[DFT (r2SCAN)] cubic GaAs (F-43m), nickel interstitial at the Ga-core 30-degree Shockley partial, Burgers vector 1/6⟨112⟩, line along ⟨110⟩, glide plane (111), core structure: glide set, with its core atoms paired along the line, one defect per 16.0 Å of line (remark: not checked against measurements): Fermi level above the bulk VBM at which the defect at the core changes between charge states +2 and +1 = 0.23 eV, Fermi level above the bulk VBM at which the defect at the core changes between charge states +1 and 0 = 0.23 eV, charge transition level ε(+1/0) in the bulk, relative to the VBM = 0.17 eV
[DFT (r2SCAN)] hexagonal SiC (P63mc), B dopant on the Si sublattice at the C core of the 90° Shockley partial on the basal plane, 4H polytype, Burgers vector 1/3⟨1-100⟩, line along ⟨11-20⟩, glide plane (0001), core structure: glide set, with the double-period reconstruction, one defect per 12.3 Å of line (remark: not checked against measurements): Fermi level above the bulk VBM at which the defect at the core changes between charge states +1 and 0 = 0.56 eV, Fermi level above the bulk VBM at which the defect at the core changes between charge states 0 and -1 = 0.93 eV, charge transition level ε(0/-1) in the bulk, relative to the VBM = 0.12 eV
[HSE06 on r2SCAN geometries] Si (Fd-3m), Si vacancy at the 30° Shockley partial, Burgers vector 1/6⟨112⟩, line along ⟨110⟩, glide plane (111), core structure: glide set, with its core atoms paired along the line, one defect per 15.4 Å of line (remark: not checked against measurements): charge transition level ε(-1/-2) in the bulk, relative to the VBM = 0.94 eV
[DFT (r2SCAN)] hexagonal AlN (P63mc), N-site O at an a+c mixed threading dislocation (TMD), Burgers vector b = 1/3⟨11-23⟩, ξ ∥ [0001], glide plane (1-100), most stable core structure found, defect spacing of 10.0 Å along the dislocation line (remark: not checked against measurements): Fermi level above the bulk VBM at which the defect at the core changes between charge states +1 and -1 = 3.10 eV, charge transition level ε(+1/-1) in the bulk, relative to the VBM = 4.61 eV
[HSE06 on r2SCAN geometries] cubic InP (F-43m), Si_In substitutional defect at a 90° Shockley partial with P core, Burgers vector 1/6⟨112⟩, line along ⟨110⟩, glide plane (111), core structure: glide set, with the double-period reconstruction, one defect per 16.7 Å of line (remark: not checked against measurements; includes the potential of a charged line, which depends on the cell): Fermi level above the bulk VBM at which the defect at the core changes between charge states +1 and -1 = 1.02 eV
[DFT (r2SCAN)] cubic Ge (Fd-3m), V_Ge at a 30° Shockley partial, Burgers vector 1/6⟨112⟩, line along ⟨110⟩, glide plane (111), core structure: glide set, with its core atoms paired along the line, one defect per 16.1 Å of line (remark: not checked against measurements): Fermi level above the bulk VBM at which the defect at the core changes between charge states 0 and -1 = 0.15 eV, charge transition level ε(0/-1) in the bulk, relative to the VBM = 0.12 eV, charge transition level ε(-1/-2) in the bulk, relative to the VBM = 0.20 eV
[HSE06 on r2SCAN geometries] GaN (P63mc), In on Ga's site at the threading edge (a-type) dislocation, Burgers vector 1/3⟨11-20⟩, line along [0001], glide plane (1-100), core structure: 5/7 ring, one defect per 10.4 Å of line (remark: not checked against measurements; the core itself may hold these carriers): Fermi level above the bulk VBM at which the defect at the core changes between charge states 0 and -1 = 2.62 eV